Computed values

r2SCAN+rVV10 with HSE06 band edges run on CaZrO3 (100) contacted by SrPd2 (110) (remark: this method failed a lab check: a barrier's change between two metals on one substrate) finished: electron injection barrier = 1.24 eV, hole injection barrier = 4.40 eV
r2SCAN+rVV10 with HSE06 band edges run on P63/mmc Ti(10-10) on Pm-3m TlBr(110) (remark: this method failed a lab check: a barrier's change between two metals on one substrate) finished: electron injection barrier = 0.368 eV, hole injection barrier = 1.48 eV
r2SCAN with HSE06 band edges run on Cr/ZnS (110) interface (remark: this method failed a lab check: a barrier's change between two contacts on one III–V crystal; this method failed a lab check: a barrier's change between two nitrides or other such compounds on Si or Ge) finished: electron injection barrier = 1.30 eV, hole injection barrier = 2.05 eV
r2SCAN+rVV10 with HSE06 band edges run on Fm-3m Pt(100) on P4/nmm PbClF(001), fit 2 (remark: this method failed a lab check: a barrier's change between two metals on one substrate) finished: electron injection barrier = 1.59 eV, hole injection barrier = 2.70 eV
r2SCAN+rVV10 with HSE06 band edges run on Li2O (111) contacted by Pm (0001) (remark: this method failed a lab check: a barrier's change between two metals on one substrate; 4f levels left out) finished: electron injection barrier = 2.32 eV, hole injection barrier = 4.35 eV
r2SCAN+rVV10 with HSE06 band edges run on CaS (100) contacted by TiAl (110) (remark: this method failed a lab check: a barrier's change between two metals on one substrate) finished: electron injection barrier = 0.716 eV, hole injection barrier = 2.68 eV
r2SCAN+rVV10 with HSE06 band edges run on Pt (110)/ML MoTe2 contact (remark: this method failed a lab check: a barrier's change between two contacts, against spectra) finished: electron injection barrier = 0.820 eV, hole injection barrier = 0.555 eV
r2SCAN+rVV10 with HSE06 band edges run on ZnO (0001)A contacted by SiTe2 (0001) (remark: this method failed a lab check: a barrier's change between two metals on one substrate) finished: electron injection barrier = -0.0229 eV, hole injection barrier = 2.54 eV